## bare RuAl(110), surface Al atom (bonded to 6 Ru and 4 Al, and to I and Hf of the adsorbate; 0.1 Å below the adsorbate-free surface's top heavy atom; one of 2 alike) beside intact adsorbed HfI4, coverage 1.00 per nm²
r2SCAN+rVV10 results
remark: partly dissociated, with a bond stretched by over 18%
shortest Al-Ru bond distance: 2.48 Å
Al-Ru bond length (max): 2.61 Å
d_min(Al–Al): 2.83 Å
longest Al-Al bond distance: 2.99 Å
substrate–adsorbate bond distance d(Al–I): 2.84 Å
substrate–adsorbate bond distance d(Al–Hf): 2.97 Å